hydroxylated α-cristobalite SiO2(101) (single silanols, 4.9 OH/nm²), reaction O-H* + POCl3 → O-POCl2* + HCl (first ligand exchange), A_cell = 1.63 nm² by RPBE//r2SCAN+rVV10 (remark: r2SCAN+rVV10 missed its lab check on barriers) => activation barrier (from the adsorbed state) 1.95 eV, transition-state energy (relative to the separated reactants) 1.92 eV, reverse barrier (from the adsorbed products) 2.20 eV